Computed values

r2SCAN gives Mg substituting for In (site 6 of 7) in In7P4As2Sb [Imm2] (1 in 14) an a of 4.256 Å, a lattice parameter b of 4.241 Å, a unit cell dimension c of 42.86 Å, an average distance from the dopant site to its 4 nearest neighbors of 2.551 Å and a change in cell volume per atom of -0.457 %.
r2SCAN gives monoclinic CuAg3Sb4S8 [Pm, No. 6] an electron effective mass m* of 0.38 mₑ.